Computed values

When SrRh6GeAs3 (space group P-6m2, hexagonal) is calculated with r²SCAN, the mean interband ε2 from 800 to 2500 nm is 29.
We ran r²SCAN on CaAg6Al6 (space group Immm, orthorhombic) and found that its mean interband ε2 from 800 to 2500 nm is 58.
When Ti3TaGa2C2 (space group P3m1) is calculated with r²SCAN, the mean interband ε2 from 800 to 2500 nm is 28.
We ran r²SCAN on YRhGa4 (space group Pmma, orthorhombic) and found that its mean interband ε2 from 800 to 2500 nm is 27.
We ran r²SCAN on La2Ni4CuB4 (space group C2/m, monoclinic) and found that its mean interband ε2 from 800 to 2500 nm is 25.
We ran r²SCAN on Sr2ZrPd3As4 (space group P-4m2, tetragonal) and found that its mean interband ε2 from 800 to 2500 nm is 13.
When Ti2TaNi9 (space group P4/mmm, tetragonal) is calculated with r²SCAN, the mean interband ε2 from 800 to 2500 nm is 21.
We ran r²SCAN on PdTi2S4 (space group C2/m) and found that its mean interband ε2 from 800 to 2500 nm is 25.
We ran r²SCAN on Sc2NiGe2 (space group P4/mbm) and found that its mean interband ε2 from 800 to 2500 nm is 27.
We ran r²SCAN on VCuZnAl (space group P4mm) and found that its mean interband ε2 from 800 to 2500 nm is 31.
We ran r²SCAN on TiZn2Sn (space group P4/mmm, tetragonal) and found that its mean interband ε2 from 800 to 2500 nm is 17.
We ran r²SCAN on Ti2Ru3Sn (space group P4/mmm) and found that its mean interband ε2 from 800 to 2500 nm is 19.
We ran r²SCAN on Ca3Zn2Sn4 (space group C2/m, monoclinic) and found that its mean interband ε2 from 800 to 2500 nm is 15.
We ran r²SCAN on Ir2Al9 (space group P2_1/c, monoclinic) and found that its mean interband ε2 from 800 to 2500 nm is 34.
We ran r²SCAN on ScMg4 (space group I4/m) and found that its mean interband ε2 from 800 to 2500 nm is 48.
We ran r²SCAN on CrFe (space group P4/nmm) and found that its mean interband ε2 from 800 to 2500 nm is 40.
When ScRuSi (space group P-62m) is calculated with r²SCAN, the mean interband ε2 from 800 to 2500 nm is 18.
When TiTaSnC (space group P-6m2, hexagonal) is calculated with r²SCAN, the mean interband ε2 from 800 to 2500 nm is 34.
We ran r²SCAN on LaRh2GaSn (space group P4/nmm) and found that its mean interband ε2 from 800 to 2500 nm is 34.
We ran r²SCAN on WCo3Ni4 (space group I4/mmm, tetragonal) and found that its mean interband ε2 from 800 to 2500 nm is 47.
We ran r²SCAN on YNiIr2B (space group P4/mmm) and found that its mean interband ε2 from 800 to 2500 nm is 26.
We ran r²SCAN on SrRhAlSi2 (space group I-4m2) and found that its mean interband ε2 from 800 to 2500 nm is 22.
We ran r²SCAN on Ca2ScPt3Ge4 (space group P-4m2) and found that its mean interband ε2 from 800 to 2500 nm is 29.
When ZrFeGa (space group Imma, orthorhombic) is calculated with r²SCAN, the mean interband ε2 from 800 to 2500 nm is 36.